Simulation summary

Crystal  System  Functional  Remark  Result
uncoated rutile-phase GeO2(110)  ordered monolayer of the alcohol C8H18O (R-OH → RO* + H*, R = octyl, H* on a surface anion), grafting density 2.8 molecules/nm², 1 per simulation cell  rev-vdW-DF2  sensitive to the slab's thickness  gauche defect count of the molecular tails 0 per cell; average number of bonds formed with the substrate 1 per molecule; adsorbate–surface O–Ge bond length 1.86 Å
adsorbate-free Nb(110) surface  ordered monolayer of the phosphonic acid C18H39O3P (R-PO(OH)2 → RPO3H* + ½ H2, R = octadecyl), grafting density 5.21 molecules/nm², 2 per simulation cell  rev-vdW-DF2  -  gauche defect count of the molecular tails 0 per cell; average number of bonds formed with the substrate 3 per molecule; average length of the bonds between the molecule's oxygen and surface niobium 2.28 Å
adsorbate-free Rh(111) surface  ordered monolayer of the alcohol C18H38O (R-OH → RO* + ½ H2, R = octadecyl), grafting density 4.6 molecules/nm², 2 per simulation cell  rev-vdW-DF2  -  gauche defect count of the molecular tails 0 per cell; average number of bonds formed with the substrate 2 per molecule; average length of the bonds between the molecule's oxygen and surface rhodium 2.13 Å
bare θ-TaN(0001), ending in Ta  ordered monolayer of the phosphonic acid C4H11O3P (R-PO(OH)2 → RPO3H* + ½ H2, R = butyl), 3.84 molecules per nm², 2 per cell  rev-vdW-DF2  a head's P has sunk onto the metal, so it's no plain phosphonate; a proton has passed between the heads, so the equation gives their average form  gauche defect count of the molecular tails 0 per cell; average number of bonds formed with the substrate 3 per molecule; average length of the bonds between the molecule's oxygen and surface tantalum 2.12 Å
adsorbate-free Ir(111) surface  ordered monolayer of the sulfonic acid C4H10O3S (R-SO3H → RSO3* + ½ H2, R = butyl), grafting density 5.24 molecules/nm², 1 per simulation cell  rev-vdW-DF2  -  gauche defect count of the molecular tails 0 per cell; average number of bonds formed with the substrate 3 per molecule; average length of the bonds between the molecule's oxygen and surface iridium 2.25 Å
adsorbate-free Pt(111) surface  ordered monolayer of the phosphonic acid C6H6F9O3P (R-PO(OH)2 → RPO3H* + ½ H2, R = 1H,1H,2H,2H-perfluorohexyl), grafting density 3 molecules/nm², 1 per simulation cell  rev-vdW-DF2  -  gauche defect count of the molecular tails 0 per cell; average number of bonds formed with the substrate 2 per molecule; average length of the bonds between the molecule's oxygen and surface platinum 2.16 Å
bare Al(111)  ordered monolayer of the sulfonic acid C4H10O3S (R-SO3H → RSO3* + ½ H2, R = butyl), 4.15 molecules per nm², 2 per cell  rev-vdW-DF2  -  gauche defect count of the molecular tails 0 per cell; average number of bonds formed with the substrate 2 per molecule; average length of the bonds between the molecule's oxygen and surface aluminum 1.95 Å
bare rutile SnO2(110)  ordered monolayer of the thiol C11H25NS (R-SH → RS* + H*, R = 11-aminoundecyl, H* on a surface anion), 4.66 molecules per nm², 2 per cell  rev-vdW-DF2  sensitive to the slab's thickness  gauche defect count of the molecular tails 0 per cell; average number of bonds formed with the substrate 1 per molecule; average length of the bonds between the molecule's sulfur and surface tin 2.54 Å